| Formula | Case | Functional | Remark | log10 of the equilibrium site occupancy (fraction of sites) by the intact molecule at 250 °C, neglecting reactions |
|---|---|---|---|---|
| amorphous SiO₂ surface bearing 4.1 OH groups per nm² | Si2H6 adsorbed, 1.45 nm² cell, gas at 10 Pa | transition-state theory on rev-vdW-DF2//r2SCAN+rVV10 | not checked against measurements; one patch of a glass that a learned potential made; the slab has a lower form | -7.1 |